DFT results

A free-standing 2D crystal of Ti₂Se₃S (in-plane εxx = εyy = +4.5%) was studied in DFT (PBE), where its strain energy equals 39.55 meV per atom and its mean in-plane 2D stress (positive = tensile) equals 3.727 N/m.
K₂PtSeS (space group Pmmm) (-2.4% equibiaxial strain in (001)) was studied in DFT-LDA, where its strain energy equals 10.56 meV per atom and its average in-plane stress (tensile positive) equals -2.976 GPa.
A free-standing 2D crystal of Sb₂S₃ (in-plane εxx = εyy = +0.75%) was studied in PET-OMAD-S (machine-learned potential), where its strain energy equals 0.499 meV per atom and its mean in-plane 2D stress (positive = tensile) equals 0.252 N/m.
AuCuPd (space group P2/m) (shear strain of +1.2% between the [100] and [010] directions) was studied in DFT (PBE) (remark: doubtful: it includes the strain energy of another functional's geometry), where its strain energy equals 0.635 meV per atom.